Computed values

We ran PBE on the (11-20) facet of wurtzite InSb (9.4 Å slab) and found that its E_vac − E_VBM is 4.77 eV. In experiments on InSb (F-43m), the ionisation energy is 4.77 eV (photothreshold). We ran HSE06 on Si substituting for C in a sheet of C (3.12% Si) (remark: doubtful) and found that its E_vac − E_VBM is 4.58 eV. When a nanosheet of Bi6TeS5Se3 is calculated with PBEsol, the E_vac − E_VBM is 5.97 eV. When a nanosheet of 3R-MoSSe (space group R3m) (4L) is calculated with LDA (remark: doubtful), the E_vac − E_VBM is 5.97 eV. We ran PBE+D3 on a nanosheet of InGaSSe (remark: doubtful) and found that its E_vac − E_VBM is 6.49 eV. When the (11-20) facet of Cd2SeTe (space group P3m1) (4.4 Å slab) is calculated with r2SCAN, the E_vac − E_VBM is 5.97 eV. When the (110) surface of zinc-blende AlP (space group F-43m) (11.6 Å film) is calculated with PBEsol, the E_vac − E_VBM is 5.73 eV. When the (11-20) facet of In3P2Sb (space group P3m1) (8.6 Å slab) is calculated with PBEsol, the E_vac − E_VBM is 4.94 eV.